First-principles data

Formula & Space group & System & Theory & Remark & Result & measured \\
\hline
tetragonal CuPt$_{4}$Y$_{2}$Ge$_{3}$ & No. 115 & neutral platinum self-interstitial (Pt$_{i}$), relative to the pure elements, supercell of 30 atoms & SG4 & doubtful: it includes the strain energy of another functional's geometry & formation energy E$_{f}$ 0.77 eV & - \\
Ba2ZrTiO6 & P4mm & Sc substituting for Ti, 1 in 4 & GGA-PBEsol & doubtful: the moment doesn't fit the electron count, so bands are partly filled on this k-mesh & total magnetic moment per cell 0.749 μ_B; largest local spin magnetic moment μ$_{spin}$ 0.095 μ_B & - \\
monoclinic InPd & No. 12 & - & GGA-PBEsol & - & atomic volume 18.3 A^3/atom & - \\
Nb8In & I4/mmm & - & HSEsol & - & calculated band gap E$_{g}$ 0.00 eV & - \\
FeSeO4 & Pmn21 & - & r²SCAN & not the ground state & electron effective mass 0.42 m₀ & - \\
tetragonal NiPt$_{2}$CoFe$_{2}$ & No. 99 & - & EAM (force field) & - & single-crystal elastic constant C44 96.26 GPa; polycrystalline Poisson's ratio ν (Hill average) 0.373; polycrystalline longitudinal elastic wave velocity v$_{l}$ 4.273 km s⁻¹; speed of sound (shear waves, polycrystal) 1.925 km s⁻¹; Debye characteristic temperature from elastic data 280.9 K & - \\
monoclinic BiNiLaBaO$_{6}$ & No. 8 & neutral oxygen monovacancy (V$_{O}$) (site 3 of 4), supercell size: 30 atoms & GGA-PBEsol & - & largest local spin magnetic moment μ$_{spin}$ 0.696 μ_B & - \\
monoclinic MoTa$_{3}$As$_{4}$P$_{4}$ & No. 8 & niobium-on-tantalum substitution (Nb$_{Ta}$) (next to 5 As, 3 P and 3 Ta), sublattice concentration 1/9 & PET-OMat-S (machine-learned potential) & - & substitution energy E$_{sub}$ -0.11 eV & - \\
orthorhombic Sc$_{2}$SbBi (010) surface & No. 57 & 3.6 Å thick layer & r²SCAN & - & E$_{vac}$ − E$_{CBM}$ 4.68 eV & - \\
L12 Cu$_{3}$Ag (111) surface & - & 8.6 Å thick layer & HSE & - & calculated band gap E$_{g}$ 0.00 eV & - \\
monoclinic Ni$_{2}$Zr$_{3}$Si$_{4}$ & No. 12 & - & SevenNet-l3i5 (machine-learned potential) & - & lowest ω$_{opt}$(Γ) (< 0 if imaginary) 84.40 1/cm & - \\
pyrite-type SnO$_{2}$ & - & arsenic-on-oxygen substitution (As$_{O}$), sublattice concentration 1/16 & r²SCAN & - & unit-cell edge length a 5.260 angstrom; mean dopant–neighbour distance over the 3 closest atoms 2.257 angstrom; volume change per atom 9.438 % & - \\
monoclinic Be$_{2}$Si$_{2}$As$_{3}$P & No. 5 & - & HSE & - & arithmetic mean of the Voigt and Reuss shear moduli 67.38 GPa; polycrystalline Young's modulus (Hill) 161.4 GPa; enthalpy of mixing ΔH$_{mix}$ from the I$\bar{4}$2d end members BeSiP$_{2}$ and BeSiAs$_{2}$ 4.215 meV/atom; polycrystalline Poisson's ratio ν (Hill average) 0.198; polycrystalline longitudinal elastic wave velocity v$_{l}$ 6.904 km s⁻¹; speed of sound (shear waves, polycrystal) 4.238 km s⁻¹ & - \\
Cs3H2F & I4/mmm & (100) surface, 4.3 Å film & HLE17 & - & E$_{vac}$ − E$_{CBM}$ 0.86 eV & - \\
Mg5La2Y & I4/mmm & (110) surface, 10.3 Å film & HSE & - & WF 3.41 eV & - \\
chalcopyrite GaAgS$_{2}$ & No. 122 & niobium-on-gallium substitution (Nb$_{Ga}$), sublattice concentration 1/8 & r²SCAN & - & calculated maximum bandgap in the neighbourhood of the Fermi energy 0.863 eV; calculated E$_{LUMO}$ − E$_{HOMO}$ 0.249 eV & undoped GaAgS2 (chalcopyrite, I-42d): band gap = 2.73 eV (300 K) \\